First-principles data

According to OFR2, CsNa2P (space group Fm-3m) has a hole effective mass mh* harmonically averaged over directions of 0.344 m_e.
According to PET-OMat-S (machine-learned potential), hexagonal MgSc4InC2 (space group P-6m2, #187) has a C44 of 17.63 GPa, a Poisson's ratio νH in the Hill approximation of 0.277, a vL (polycrystal) of 5.415 km/s, a polycrystalline transverse sound velocity of 3.007 km/s and a Debye temperature from elastic constants of 372.6 K.